Simulation summary

- the reaction Ir(CH2CHCHCH2)(Cp)* → Ir(CH2CHCHCH2)* + (Cp)* on Ir(111) precovered with 5.6 CO per nm², 1.61 nm² cell: r2SCAN+rVV10//rev-vdW-DF2 (remark: the same calculation in rev-vdW-DF2 missed its lab check on clean surfaces' barriers; the saddle is mainly another motion than the bond's breaking) transition-state energy relative to the adsorbed reactant 0.77 eV
- cuprite copper(I) oxide, Mg_{Cu} center, net spin moment: 0 μB for charge +1, 1 μB for charge 0: r2SCAN + one-dimensional multiphonon theory with HSE06 coupling (remark: it has rearranged away from the named sites; depends on the cell's size; other routes probably dominate; such values missed their lab check badly, and real capture can be far faster) hole trapping cross-section at 300 K, direct multiphonon mechanism, trap charge 0 before capture 2.9e-21 cm²
- amorphous mixed oxide of indium, gallium and zinc in the atomic proportions 2:1:3, O atom (bonded to 1 In, 1 Ga and 1 Zn; 3.33 Å from the defect) at interstitial H (charge -1; as H on metal; nearest metals In at 1.9 Å, In at 2.0 Å, In at 3.0 Å, Zn at 3.5 Å and Zn at 3.6 Å): DFT-r2SCAN (remark: not checked against measurements; a learned potential made the glass; usually not the lowest form at this charge; includes a lasting rearrangement of the glass; without the cell's charged background, about 0.2 eV higher per unit of positive charge; with the core hole its sign may differ) initial-state contribution to the O 1s binding energy shift from the average over O atoms in the defect-free film -0.08 eV, initial-state ΔBE(O 1s) vs. the same atom without the defect 0.00 eV
- 2H-aluminum nitride, Ca_{Al}–Ti_{Al} pair, charge +1, spin 1/2, about C1 symmetry, nucleus: Al with 4 N at 1.85 to 1.90 Å, 1.9 Å from the atom with the most spin, the higher in isotropic coupling's size of 2 such: PBEsol on HSE06 geometries (remark: the isotropic part lacks core polarization) isotropic ²⁷Al HFCC -19.6 MHz, ²⁷Al anisotropic hyperfine constant b (A∥ = a + 2b) 0.46 MHz
- cobalt (P6_3/mmc), under uniaxial tension along [10-11], all other stress components relaxed: DFT-r2SCAN true stress in tension at 6.2% strain 8.19 GPa, true stress in tension at 6.6% strain 8.06 GPa, true stress in tension at 6.9% strain 7.87 GPa
- clean (111) surface of silver, band of the skeletal bend at N bonded to two Ag and two C (mixed with the rock of CH3 bonded to N; one mode per cell) at the reacting site after the step SiMe3(NMe2) → SiMe3* + NMe2*, slab model with a cell area of 1.2 nm²: rev-vdW-DF2 (remark: such values missed their lab check in r2SCAN+rVV10; the product may have lower forms) harmonic frequency ω 463 cm-1
- rutile SnO2 (P42/mnm), In on Sn's site next to Sb on Sn's site, charge +1, spin 1/2, about Cs symmetry, nucleus: Sn with 6 O at 1.99 to 2.15 Å, 2.15 Å from the atom with the most spin: DD-PBE0 on HSE06 geometries site spin magnetisation (Voronoi-cell integration) -0.006 electrons
- the gas-phase dissociative electron attachment e⁻ + Si(OMe)2(OEt) → Si(OMe)(OEt)⁻ + OCH3: CCSD(T)//ωB97X-D3(BJ) (remark: not checked against measurements) thermochemical threshold at 0 K 3.07 eV
- RuCl2(CO)3* → RuCl(CO)3* + Cl* over RuSi(110) in the CsCl structure type, Ru/Si-terminated, carrying 16.5 Ru/nm², periodic surface cell of 0.97 square nanometres: optB88-vdW//rev-vdW-DF2 (remark: the same calculation in rev-vdW-DF2 missed its lab check on clean surfaces' barriers; the program warned about an electronic state; an adsorbed state may be short-lived; it may split as it lands; no saddle, as the path falls straight to the products; further bonds break past the saddle) maximum energy along the proposed reaction path, relative to the adsorbed reactant 0.02 eV
- amorphous mixed oxide of indium, gallium and zinc in the atomic proportions 1:3:6, O atom (neighbours Zn at 1.92 Å (which has 4 O), Zn at 1.94 Å (5 O), Zn at 1.97 Å (5 O), Zn at 2.01 Å (5 O)), quenched structure 5, no defects, broadening of 1 eV, energy axis shifted so the ZnO peak matches experiment: r2SCAN with a full core hole (remark: such values missed their lab check; a learned potential made the glass) O K-edge onset energy (σ = 0.25 Mb) 532.02 eV, spectral centroid E_c of the oxygen K-edge absorption in the range 528 to 548 eV 539.07 eV, X-ray absorption peak energy E_p (O K edge, 1st of 2 peaks) 534.7 eV, energy of the 2nd of 2 peaks in the O K-edge XANES 543.6 eV
- 6-fold site of α-AlF3(01-12), ligand transfer F* + Sn(acac)2 → acac* + SnF(acac), which hands acac to a top Al atom (originally bonded to 6 F), in-plane supercell area: 1.92 nm2: rev-vdW-DF2//r2SCAN+rVV10 (remark: not checked against measurements) E_ads of the reactant prior to reaction (more negative = stronger binding) -1.27 eV, E(adsorbed products) − E(separated reactants) -3.30 eV, E_rxn for the most stable form of the surface found, isolated reactants to isolated products -1.31 eV
- GaN in the NaCl (B1) structure containing 4.17% strontium and 4.17% zirconium on the metal sites, zero stress, one Ga44Sr2Zr2N48 special quasirandom structure (SQS): r2SCAN+rVV10 ECN(Ga) 5.7, average first-shell bond length of Ga 2.112 angstrom, ECN(Zr) 6.0, average first-shell bond length of Zr 2.201 angstrom, ECN(Sr) 6.0, average first-shell bond length of Sr 2.387 angstrom